crystal, system, functional, remark, result
HN(CH3)2* → N(CH3)2* + H* on Al/Ru-terminated RuAl(110), -, harmonic transition-state theory on r2SCAN+rVV10//rev-vdW-DF2, the same calculation in rev-vdW-DF2 missed its lab check on barriers; the slab's lower magnetic state isn't used, "lg(k_fwd/s⁻¹) at 200 °C 3.4; lg(k_fwd/s⁻¹) at 300 °C 5.2; lg(k_fwd/s⁻¹) at 400 °C 6.5; log10 of the reverse rate constant in s⁻¹ at 300 °C, per site at unit coverages 3.3; reactive sticking coefficient at 300 °C (log10) -0.3"
reaction Si2H6* → SiH3SiH2* + H* on Si-terminated tetragonal MoSi2(112) precovered with 2.4 (CH3)3CN per nm², periodic surface cell of 1.65 square nanometres, harmonic transition-state theory on r2SCAN+rVV10//rev-vdW-DF2, the same calculation in rev-vdW-DF2 missed its lab check on clean surfaces' barriers, "lg(k_fwd/s⁻¹) at 200 °C 4.1; lg(k_fwd/s⁻¹) at 300 °C 5.3; lg(k_fwd/s⁻¹) at 400 °C 6.2; log10 of the reverse rate constant in s⁻¹ at 300 °C, per site at unit coverages -1.3; log10 γ (reaction probability per gas-phase collision with the surface, no blocking by the layer, 300 °C) -7.1"
the reaction RhCl3* + B* → RhCl2* + BCl* on Rh(111) precovered with 23.8 B per nm², 1.01 nm² cell, harmonic transition-state theory on RPBE//rev-vdW-DF2, "the surface itself rearranges; the layer rearranges into a lower form than its reference; an adsorbed state may be short-lived; it may split as it lands; the layer has a lower arrangement that the search missed; the barrier may be too high, as the path starts above the reactants' lowest state; may be too fast, as any rise to the separated fragments isn't counted", "log10 k_fwd (s⁻¹ per site, unit coverages) at 200 °C -3.1; log10 k_fwd (s⁻¹ per site, unit coverages) at 300 °C -0.4; log10 k_fwd (s⁻¹ per site, unit coverages) at 400 °C 1.4"
reaction ZrCp2Cl2* + Al(CH3)3* → ZrCp2Cl* + Al(CH3)3Cl* on Al-terminated D023-ZrAl3(110), -, harmonic transition-state theory on r2SCAN+rVV10//rev-vdW-DF2, "the same calculation in rev-vdW-DF2 missed its lab check on barriers; the path may rise further; only an estimate, as no saddle converged", "log10 k_fwd (s⁻¹ per site, unit coverages) at 200 °C 4.8; log10 k_fwd (s⁻¹ per site, unit coverages) at 300 °C 6.4; log10 k_fwd (s⁻¹ per site, unit coverages) at 400 °C 7.4; log10 of the reverse rate constant in s⁻¹ at 300 °C, per site at unit coverages 8.3"